Computed values

Ag9Cu [P4/mmm] by DFT-PBEsol => lowest zone-centre optic mode frequency (negative when imaginary) 38.31 cm^-1
hexagonal CoMoP2(10-10) surface [P63/mmc, no. 194], 14.2 Å film by N12 => DOS within ~0.2 eV of E_F 0.580 states/eV per atom